First-principles data

Q: What does r²SCAN give for Al5AsGa3N7 (R3m, #160)?
A: The mass density is 4.509 g/cc, the mean nearest-neighbour distance is 1.936 Å, the cell parameter a is 3.189 Å, the lattice parameter c is 64.87 Å and the mean N-site bond distance (CN = 4) is 1.935 Å.

Q: What does HISS give for CoNi4 (I4/m, #87) (under +4.5% shear between [110] and [001])?
A: The magnetic moment per atom is 0.98 μB/atom.

Task: estimate the GGA-PBEsol result for Cu2GePSc (I4mm, #107) (same cell size and shape as YCu2GeP).
Answer: mean nearest-neighbour distance 2.476 Å and mean Sc-site bond distance (CN = 16) 3.105 Å

Task: estimate the GGA-PBEsol result for Ir6MnTa (P4/mmm, #123).
Answer: DOS within ~0.2 eV of E_F 0.736 states/eV per atom, spin polarisation of the electronic states near the Fermi level 38.65 % and largest on-site spin moment 2.862 μB

Task: estimate the GGA-PBEsol result for SrCu (P63/mmc).
Answer: volume 29.8 Å³/atom

Q: What does GGA-PBEsol give for a two-dimensional (2D) nanosheet of BiGeSbTe4?
A: The E_vac − E_VBM is 4.96 eV.

Q: What does r²SCAN50 give for AlIn6Sb7 (R3m, #160) (uniaxial [1-100] strain of +1.5%)?
A: The calculated band-gap energy is 2.12 eV.

Task: estimate the N12 result for AlIrSrTi (F-43m, #216).
Answer: elastic tensor component C44 11.38 GPa and Poisson's ratio (Hill) 0.417

Task: estimate the EAM (force field) result for Pt7W (Fm-3m, #225) (remark: without LO-TO splitting).
Answer: maximum zone-center phonon frequency (no LO-TO splitting) 169 cm⁻¹

Task: estimate the DFT-LDA result for At2Hg (I-42d, #122).
Answer: lowest zone-centre optic mode frequency (negative when imaginary) 19.59 cm⁻¹

Task: estimate the GW (G0W0 from PBEsol) result for Sr2ScIn3O8 (R-3m) (on the lattice of Sr2In3GaO8).
Answer: calculated minimum vertical band gap 3.676 eV

Task: estimate the PBEsol+SOC result for Ru4IrCo (P3m1).
Answer: magnetic moment per atom 0.20 μB/atom

Task: estimate the r²SCAN result for KNaPRb (P6_3mc, #186).
Answer: conduction-band effective mass 0.17 m0

Task: estimate the r²SCAN+D3(BJ) result for C8H8I4 (P21/c) (+2% uniaxial strain along [010]).
Answer: cell parameter a 6.804 Å, b 13.39 Å, lattice parameter c 8.539 Å, mass density 3.288 g/cc, mean nearest-neighbour distance 1.345 Å and shortest I nearest-neighbour distance 2.106 Å

Q: What does HSE06+D3 give for C3IN (P2_1/m, #11) (3 GPa)?
A: The cell parameter a is 5.132 Å, the b is 6.012 Å, the lattice parameter c is 5.917 Å, the mass density is 3.256 g/cc, the mean nearest-neighbour distance is 1.340 Å and the mean first-shell distance at the I site is 1.961 Å.

Task: estimate the BEEF-vdW result for Pd3NiSn2Sb6 (R-3) (+1% biaxial strain in the (10-10) plane).
Answer: calculated band-gap energy 0.00 eV